the gas-phase reaction Ru(C2H5)Cp(CO) + cyclo[NHSiH2NHSiH2] → RuH(cyclo[NSiH2NHSiH2])(C2H5)Cp(CO), second reactant: a molecular model of a silazane ring of two Si; surface modeled: silicon nitride | transition-state theory with Eckart tunneling on ωB97M-V//ωB97X-D3(BJ) (remark: not checked against measurements; a structure keeps a stray imaginary mode) | log10 of the per-collision reaction probability at 100 °C in the high-pressure limit: -16.7 | log10 of the per-collision reaction probability at 200 °C in the high-pressure limit: -14.5 | log10 of the per-collision reaction probability at 300 °C in the high-pressure limit: -13.0 | log10 of the per-collision reaction probability at 400 °C in the high-pressure limit: -12.0
gas-phase protolysis Mo(CH2CHCH2)Cp(CO)2 + CH3OH → Mo(CH2CHCH2)(CH3O)(CO)2 + CpH | transition-state theory with Eckart tunneling on ωB97M-V//ωB97X-D3(BJ) (remark: this method missed its lab check on rates; part of the path wasn't followed, so the barrier may be higher) | log10 of the per-collision reaction probability at 100 °C in the high-pressure limit: -26.8 | log10 of the per-collision reaction probability at 200 °C in the high-pressure limit: -22.2 | log10 of the per-collision reaction probability at 300 °C in the high-pressure limit: -19.2 | log10 of the per-collision reaction probability at 400 °C in the high-pressure limit: -17.1
OH-terminated amorphous Al₂O₃ (7.2 OH nm⁻²), reaction O-H* + Hf(NMe2)4 → O-Hf(NMe2)3* + HNMe2 (Hf(NMe2)4 = tetrakis(dimethylamido)hafnium) at a full inhibitor layer of bis(dimethylamino)dimethylsilane (bound by SiMe2(NMe2)2 + H* → SiC4H12N* + C2H7N; 1.8 per nm²), less one molecule per cell,, 1.11 nm² cell, gas at 10 Pa | transition-state theory on optB88-vdW//r²SCAN+rVV10 (remark: not checked against measurements; one patch of a glass that a learned potential made; the slab has a lower form; with estimated vibrations) | log10 of the reaction probability per surface collision at 250 °C: 0.0
the gas-phase protolysis WOF4 + HI → WOF3I + HF | transition-state theory with Eckart tunneling on ωB97M-V//ωB97X-D3(BJ) (remark: this method missed its lab check on rates) | log10 of the per-collision reaction probability at 100 °C in the high-pressure limit: -12.5 | log10 of the per-collision reaction probability at 200 °C in the high-pressure limit: -10.6 | log10 of the per-collision reaction probability at 300 °C in the high-pressure limit: -9.4 | log10 of the per-collision reaction probability at 400 °C in the high-pressure limit: -8.5